IrPtBr₇ (P1̄) by r2SCAN+rVV10 -> calculated density 6.56 g/cc, E_hull (compound itself excluded from the hull) 46 meV per atom, atomization energy per atom 2.98 eV/atom
Ni₃Ba₂ (P3̄m1) by DFT (r2SCAN) -> calculated density 5.38 g/cc, atomization energy per atom 3.62 eV/atom, total DOS at the Fermi energy 0.74 per eV per atom
Mn5GeB2 (I4/mcm) by DFT (r2SCAN) -> calculated density 7.15 g/cc, E_hull (compound itself excluded from the hull) 53 meV per atom, atomization energy per atom 4.31 eV/atom, total DOS at the Fermi energy 0.57 per eV per atom
RuCrSbO₇ (P1) by r2SCAN+U+rVV10 -> calculated density 5.59 g/cc, E_hull (compound itself excluded from the hull) 42 meV per atom, total DOS at the Fermi energy 0.11 per eV per atom